Si<sub>3</sub>Ge<sub>2</sub>Sn(11-20) in P3m1, No. 156, film thickness: 6.0 Å, termination: H by HSE03 => calculated band gap 1.93 eV
LaBiO2I2 in P4mm by PBE+D3(BJ) => lowest optical phonon at the zone centre (negative if imaginary) 37.73 cm⁻¹
Pt4Ag in P-1 by PBEsol => lattice constant a 2.756 Å, lattice constant b 4.833 Å, lattice constant c 6.277 Å, density 19.32 g/cm³, mean distance to the nearest neighbour 2.747 Å, mean distance from Pt to its 12 nearest neighbours 2.781 Å
ordered HgTe<sub>0.5</sub>Se<sub>0.5</sub> in P-4m2, No. 115, neutral H interstitial (H<sub>i</sub>), 32-atom supercell, elemental reference states by r²SCAN => formation energy 0.80 eV
Na4MgTe2Cl2 in I4/mmm, (100) surface, 8.8 Å film by r²SCAN => surface energy 0.19 J/m²
magnesia(001), d<sub>slab</sub> = 12.6 Å by PBEsol => mean distance to the nearest neighbour 2.099 Å, distance between the film's outermost nuclei 10.59 Å, shortest distance between two atoms 2.088 Å
CaZn<sub>2</sub>Sb<sub>2</sub>(11-20) in P-3m1, No. 164, d<sub>slab</sub> = 8.8 Å by PBE => ionization potential 3.96 eV
sudovikovite (platinum diselenide), +1.6% biaxial strain in the (0001) plane by rSCAN => density of states within about 0.4 eV of the Fermi level 0.223 states/eV per atom